[HSE06-D3(BJ)//r2SCAN+rVV10 with a ωB97M-V cluster correction] α-quartz SiO2(0001) with 9.7 F per nm², etch step (*O)SiF3 + FNO(g) → *ONO + SiF4(g) (FNO breaking the last Si-O back bond; once the site has reacted with 1 HF), 1.44 nm² cell (remark: not checked against measurements): adsorption energy before reaction (negative if bound) = -0.14 eV, reaction energy (from the separated reactants to the separated products) = -0.01 eV, reaction energy (from the separated reactants to the adsorbed products, before desorption) = -0.23 eV, desorption energy of the gaseous product = 0.22 eV
[RPBE//rev-vdW-DF2] H2O* on TiSi2(131) (C54 phase, Si/Ti termination, cell with a < b < c) (remark: the same calculation in rev-vdW-DF2 missed its lab check): adsorption energy (negative if bound) = -0.74 eV
[r2SCAN+rVV10//rev-vdW-DF2] Al(C2H5)3(ads) → Al(C2H5)2(ads) + C2H5(ads) on RuAl(100) (Al termination, O precoverage 15.8 nm⁻²), 1.07 nm² cell (remark: the same calculation in rev-vdW-DF2 missed its lab check on clean surfaces' barriers; the surface itself rearranges; may include a further rebuilding of the surface): energy of the transition state relative to the gas-phase reactant = -2.13 eV
[rev-vdW-DF2] Al(C2H5)3Cl_ads → Al(C2H5)3_ads + Cl_ads on aluminum-terminated theta-phase CuAl2(001) (remark: the saddle is mainly another motion than the bond's breaking): Al-Cl distance in the transition state (breaking bond) = 3.38 Å, magnitude of the transition state's imaginary frequency (rigid slab) = 14 cm-1, net Bader charge on the adsorbate in the transition state = -1.05 e, zero-point correction to the forward barrier = -0.01 eV
[rev-vdW-DF2 on r2SCAN+rVV10 geometries] SiN:H (amorphous, H content 20 at.%, model Si44N62H26), reaction Si-N + HBr → Si-Br + H-N of one molecule with one Si-N bond, at one 1.79 Å bond picked for a low transition state, with the attacked Si bonded to 1 H and 3 N, and the leaving N to 1 H and 2 Si at angles of 119° and 126° to the bond (remark: the same calculation in r2SCAN+rVV10 missed its lab check on reaction energies; the glass is a bond-switching model; the molecule falls apart with no barrier; the attacked bond doesn't fully break; includes a lasting rearrangement of the glass): reaction energy (from the free gas and the empty glass, negative if favourable) = -0.59 eV
[B2GP-PLYP-D3(BJ)//ωB97X-D3(BJ)] gas-phase electron-impact dissociative ionization IrH2 + e⁻ → H⁺ + IrH + 2e⁻ (remark: not checked against measurements): thermochemical threshold energy at 0 K = 16.58 eV
[CCSD(T)//ωB97X-D3(BJ)] electron-induced heterolytic cleavage CClBr2 → CClBr⁺ + Br⁻ in the gas phase (remark: not checked against measurements): thermochemical threshold energy at 0 K = 7.93 eV
[r2SCAN+rVV10] WOCl4 adsorbed on bare Ir(111), coverage 0.98 per nm², reacted: split into WOCl3 (on Ir) and Cl (on Ir), 1 W-Cl bond opened (remark: this method missed its lab check; other products may be lower): reactive adsorption energy from the gas (negative if exothermic) = -3.27 eV
[transition-state theory on ωB97M(2)//PBE0-D3(BJ)] gas-phase reaction TiCl3(OtBu) → TiCl3(OH) + Me2C=CH2 (remark: not checked against measurements): log10 of the high-pressure rate constant in s⁻¹ (200 °C) = -3.5, log10 of the high-pressure rate constant in s⁻¹ (300 °C) = -0.5, log10 of the high-pressure rate constant in s⁻¹ (400 °C) = 1.7
[HSE06-D3(BJ)//r2SCAN+rVV10] clean Si(001)-2×1, reaction C2H4(g) → C2H4* (addition to dangling bonds; one C atom bonds to each site) at neighbouring atoms of two dimers in one row (bare Ge and bare Ge), 2.36 nm² cell (remark: not checked against measurements): adsorption energy before reaction (negative if bound) = -0.75 eV
[RPBE//r2SCAN+rVV10] hydroxylated α-phase Al2O3(0001) with 15.3 bridging OH per nm², after replacing 10.2 OH per nm² with Br, reaction OH(surface) + 1/2 Br2(g) → Br(surface) + 1/2 O2(g) + 1/2 H2(g), 1.37 nm² cell (remark: not checked against measurements; a rebuilt layer, which a real surface needn't reach): mean reaction energy (from zero up to this coverage) = 2.12 eV
[HSE06] Mn-substituted wurtzite ZnO (8.33% cation-site substitution), stress-free, one quasi-random Zn44Mn4O48 cell (remark: not checked against measurements): electromechanical coupling kt² = 7.4 %
[r2SCAN+rVV10] isolated lithium atom on a free-standing hexagonal BN monolayer with a quadruple vacancy, formed by removing one N atom and the three atoms bonded to it (remark: not checked against measurements; the atom falls into the opening, which then holds it; leaving the opening costs more): barrier to pass through the sheet from where it lands = 0.00 eV
[optB88-vdW//rev-vdW-DF2] HCOOH adsorbed on Ru(0001) precovered with 11.8 O per nm², 1.02 nm² cell (remark: the same calculation in rev-vdW-DF2 missed its lab check on clean surfaces): adsorption energy (negative if bound) = -0.70 eV, change in adsorption energy from the clean surface (positive if weaker) = 0.16 eV
[r2SCAN+rVV10] ZrO2 (polar orthorhombic, Pca2_1) co-doped with Gd on 12.5% and Ge on 6.25% of cation sites, with charge-compensating vacancies on 3.12% of the O sublattice, stress-free, one quasi-random Zr26Gd4Ge2O62 cell (remark: the polar phase is strongly distorted): effective coordination number of O = 3.1, mean bond length of O = 2.111 Å
[r2SCAN+rVV10] F2 on 1L h-BN, free-standing, coverage 0.74 per nm², intact (remark: at best metastable, as a reacted form is lower in r2SCAN+rVV10): net Bader charge on the adsorbate = -0.24 e, vacuum level shift on adsorption = 0.54 eV